First-principles data

| Crystal | Symmetry | System | Functional | Calculated E_gap [eV] |
|---|---|---|---|---|
| K₂AuAs | Cmcm, orthorhombic | ε_biax = -2% in the (001) plane | HSE06@PBE | 1.5 |